With r²SCAN, we obtain for InGe2NbO8 in I-4m2 a volume of 11.4 Å³ per atom.
Calculations on Be3MgTe4 in P-43m with PET-OMAD-S (machine-learned potential) yield a volume of 24.8 Å³ per atom.
Calculations on Ge3SeTe2 in Immm with PET-OMat-S (machine-learned potential) yield a volume of 25.6 Å³ per atom.
Calculations on NbRuPdCu in Pmmm with PBEsol yield a volume of 14.0 Å³ per atom.
Calculations on Pd5Pt3Si4 in I-42m with MACE-MPA-0 (machine-learned potential) yield a volume of 15.6 Å³ per atom.
With CHGNet 0.3.0 (machine-learned potential), we obtain for Pb3SnSe4 in R-3m a volume of 29.4 Å³ per atom.
With vdW-DF-cx, we obtain for Na4BaAs2 in R-3m a volume of 27.3 Å³ per atom.
With MACE-MPA-0 (machine-learned potential), we obtain for LiLuSTe in P3m1 a volume of 26.1 Å³ per atom.